formula & space group & theory & mixing energy relative to PtGeTe and PtGeS in the P213 structure [meV/atom] \\
\hline
Pt4Ge4Te3S & R3 & r2SCAN+SOC & 46.44 \\